In3GaP2As2 (Fmm2)
functional: PBE+D4
excess enthalpy over a mechanical mixture of P-4m2 In2PAs and P-4m2 Ga2PAs: 10.52 meV/atom